ZrTa3Si4 (Pmm2)
functional: GGA-PBEsol
average volume per atom: 16.1 Å3/atom